We ran DFT-r2SCAN on HfZr<sub>2</sub>N in C2 and found that its shortest distance from Hf to its first shell of neighbours is 2.236 Å and its longest distance from Hf to its first shell of neighbours is 2.237 Å. When HfMoSn<sub>2</sub>S<sub>8</sub> in C2/m is calculated with DFT-r2SCAN, the shortest distance from Hf to its first shell of neighbours is 2.549 Å and the longest distance from Hf to its first shell of neighbours is 2.555 Å. When Nb5Hf in C2/m is calculated with DFT-r2SCAN, the shortest distance from Hf to its first shell of neighbours is 2.955 Å and the longest distance from Hf to its first shell of neighbours is 3.359 Å. We ran DFT-r2SCAN on La<sub>2</sub>HfZrO<sub>7</sub> in Cm and found that its shortest distance from Hf to its first shell of neighbours is 1.967 Å and its longest distance from Hf to its first shell of neighbours is 2.018 Å. We ran DFT-HSE06 on Na2CaHfTe4 in P2/m and found that its shortest distance from Hf to its first shell of neighbours is 2.890 Å and its longest distance from Hf to its first shell of neighbours is 2.951 Å. We ran DFT-r2SCAN on HfTi<sub>4</sub>Mn in C2/m and found that its shortest distance from Hf to its first shell of neighbours is 2.758 Å and its longest distance from Hf to its first shell of neighbours is 3.128 Å.